{"formula": "ScAu2Zn2Ga(11-20)", "sg": "P-3m1, trigonal", "case": "8.9 Å film", "xc": "PBEsol", "E_surf [J m-2]": 1.1}
{"formula": "MnPtAl(11-20)", "sg": "P6_3/mmc, hexagonal", "case": "4.3 Å film", "xc": "PBEsol", "E_surf [J m-2]": 1.9}